MoCl5 adsorbed on amorphous SiO2 with 2.1 OSiMe3 and 2.1 OH per nm², coverage 0.69 per nm², intact by r2SCAN+rVV10 (remark: distant slab atoms move, so it may depend on the cell's size; one small patch, and a learned potential made the glass; the surface is metastable, as it has a lower form) -> Bader charge on the adsorbate (net, positive for electron loss) -0.08 e, shift in the local vacuum level above the surface upon adsorption 0.34 eV, unsigned net spin moment of the adsorbate by Hirshfeld population analysis 0.99 μ_B
adsorbed CH3CHCHC on Si-terminated C54-TiSi2(111) by rev-vdW-DF2 -> Bader charge on the adsorbate (net) -1.78 e, ΔΦ upon adsorption (1 adsorbate per 1.36 nm²) -0.32 eV, upper end of the adsorbate's harmonic vibrational spectrum 3015 cm⁻¹
benzene adsorbed on Mo(110), with half a layer of O in threefold hollows (2×1), coverage 0.89 per nm², intact by r2SCAN+rVV10 -> Bader charge on the adsorbate (net, positive for electron loss) 0.08 e, ΔWF on adsorption -0.51 eV
Cp adsorbed on Rh(111) precovered with 3.0 I per nm², 1.01 nm² cell by rev-vdW-DF2 -> Bader charge on the adsorbate (net) -0.17 e, adsorption-induced work function shift Δφ -0.34 eV, upper end of the adsorbate's harmonic vibrational spectrum 3097 cm⁻¹
SiH3 adsorbed on the PF3-precovered Si-terminated CoSi2(111) surface (1.8 PF3/nm²), 1.12 nm² cell by rev-vdW-DF2 -> Bader charge on the adsorbate (net) 0.05 e, adsorption-induced work function shift Δφ 0.01 eV, upper end of the adsorbate's harmonic vibrational spectrum 2071 cm⁻¹
RuCl2(CO) adsorbed on Ru(0001) precovered with 5.9 N per nm², 1.02 nm² cell by rev-vdW-DF2 (remark: the layer rearranges into a higher form than its reference, and a lower one may exist) -> Bader charge on the adsorbate (net) -0.28 e, adsorption-induced work function shift Δφ -0.11 eV, upper end of the adsorbate's harmonic vibrational spectrum 1979 cm⁻¹
adsorbed H2Se on bare Ir(111), coverage 0.98 per nm², intact by r2SCAN+rVV10 (remark: at best metastable, as a reacted form is lower in r2SCAN+rVV10) -> Bader charge on the adsorbate (net, positive for electron loss) 0.29 e, ΔWF on adsorption -0.87 eV
CH2 adsorbate on the silicon-terminated (112) face of tetragonal-phase WSi2 by rev-vdW-DF2 (remark: the surface itself rearranges) -> Bader charge on the adsorbate (net) -1.22 e, ΔΦ upon adsorption (1 adsorbate per 1.24 nm²) -0.20 eV, upper end of the adsorbate's harmonic vibrational spectrum 3009 cm⁻¹
Zr(NMe2)4 adsorbed on amorphous Al2O3 with 7.2 F per nm², coverage 0.45 per nm², intact by r2SCAN+rVV10 (remark: one small patch, and a learned potential made the glass; the surface is metastable, as it has a lower form; a bond of the surface opens) -> Bader charge on the adsorbate (net, positive for electron loss) 0.11 e, shift in the local vacuum level above the surface upon adsorption -1.15 eV
SiMe3Cl adsorbed on fluorinated bixbyite In2O3(111), with 3.4 bridging F per nm², coverage 0.56 per nm², intact by r2SCAN+rVV10 (remark: at best metastable, as a reacted form is lower in r2SCAN+rVV10) -> Bader charge on the adsorbate (net, positive for electron loss) 0.07 e, shift in the local vacuum level above the surface upon adsorption -0.67 eV
Mo(CO)6 on NH-terminated TiN(111), with 1 ML NH in the next-layer N sites, coverage 1.08 per nm², intact by r2SCAN+rVV10 (remark: an idealized termination) -> Bader charge on the adsorbate (net, positive for electron loss) -0.13 e, ΔWF on adsorption 0.54 eV
SiHCl3/Si0.5Ge0.5(100) adsorption system, clean p(2×2) substrate with buckled dimers, coverage 0.82 per nm², intact by r2SCAN+rVV10 (remark: one random arrangement of the alloy; at best metastable, as a reacted form is lower in r2SCAN+rVV10) -> Bader charge on the adsorbate (net, positive for electron loss) -0.04 e, shift in the local vacuum level above the surface upon adsorption -0.09 eV
cyclo[CH(SiCl2)CHCHCHCH] adsorbed on Si-terminated ZrSi2(021) (axes c < a < b) by rev-vdW-DF2 -> Bader charge on the adsorbate (net) -1.19 e, ΔΦ upon adsorption (1 adsorbate per 0.92 nm²) -0.60 eV, upper end of the adsorbate's harmonic vibrational spectrum 3134 cm⁻¹
Ni(CH3CH(CH2)NC(CH3)NCH(CH3)CH3)(iPr-amd) adsorbed on Al/Ni-terminated NiAl(110), iPr-amd: N,N'-diisopropylacetamidinate by rev-vdW-DF2 -> Bader charge on the adsorbate (net) -2.32 e, ΔΦ upon adsorption (1 adsorbate per 1.64 nm²) -1.62 eV, upper end of the adsorbate's harmonic vibrational spectrum 3096 cm⁻¹
Ta(CH3C(CH2)(CH3)N) adsorbed on N-terminated ε-TaN(10-11) by rev-vdW-DF2 -> Bader charge on the adsorbate (net) -0.06 e, ΔΦ upon adsorption (1 adsorbate per 1.12 nm²) -0.55 eV, upper end of the adsorbate's harmonic vibrational spectrum 3018 cm⁻¹
SiClN(C(CH3)(NCH3))(CH3) adsorbed on Ru/Si-terminated CsCl-type RuSi(110) by rev-vdW-DF2 -> Bader charge on the adsorbate (net) -0.07 e, ΔΦ upon adsorption (1 adsorbate per 0.97 nm²) -1.31 eV, upper end of the adsorbate's harmonic vibrational spectrum 3090 cm⁻¹
atomic Ni adsorbed on Ni/Si-terminated NiSi(111) by rev-vdW-DF2 -> Bader charge on the adsorbate (net) -0.32 e, ΔΦ upon adsorption (1 adsorbate per 1.16 nm²) 0.00 eV, upper end of the adsorbate's harmonic vibrational spectrum 222 cm⁻¹
PH3 adsorbed on bare AlN(10-10), coverage 1.08 per nm², intact by r2SCAN+rVV10 -> Bader charge on the adsorbate (net, positive for electron loss) -0.03 e, shift in the local vacuum level above the surface upon adsorption -0.72 eV
SF6 on fluorinated β-Ga2O3(010) (2.9 terminal F and 8.7 bridging F per nm²), coverage 0.73 per nm², intact by r2SCAN+rVV10 (remark: the surface is metastable, as it has a lower form) -> Bader charge on the adsorbate (net, positive for electron loss) 0.00 e, shift in the local vacuum level above the surface upon adsorption -0.31 eV
adsorbed TiCl4 on a bare monoclinic HfO2 (-111) surface, coverage 0.76 per nm², intact by r2SCAN+rVV10 -> Bader charge on the adsorbate (net, positive for electron loss) -0.31 e, shift in the local vacuum level above the surface upon adsorption 0.40 eV
WO(C2H5)F3(ads) on W(110) by rev-vdW-DF2 -> Bader charge on the adsorbate (net) -1.76 e, ΔΦ upon adsorption (1 adsorbate per 1.14 nm²) -0.15 eV, upper end of the adsorbate's harmonic vibrational spectrum 2994 cm⁻¹
BCl3 on a Si(100)-(2×1) slab whose dimer atoms each carry one F, coverage 0.85 per nm², intact by r2SCAN+rVV10 (remark: at best metastable, as a reacted form is lower in r2SCAN+rVV10) -> Bader charge on the adsorbate (net, positive for electron loss) 0.03 e, shift in the local vacuum level above the surface upon adsorption -0.11 eV
chain-C6 adsorbed on Al/Rh-terminated RhAl(110), chain-C6: a chain of bare carbon atoms by rev-vdW-DF2 -> Bader charge on the adsorbate (net) -2.03 e, ΔΦ upon adsorption (1 adsorbate per 1.01 nm²) 0.05 eV, upper end of the adsorbate's harmonic vibrational spectrum 1915 cm⁻¹
C2H6 adsorbate on hexagonal La2O3(0001) bearing 10.0 OH per nm² from hydroxylation, coverage 0.83 per nm², intact by r2SCAN+rVV10 (remark: one of several forms of this termination; the surface is metastable, as it has a lower form) -> Bader charge on the adsorbate (net, positive for electron loss) -0.01 e, shift in the local vacuum level above the surface upon adsorption -0.03 eV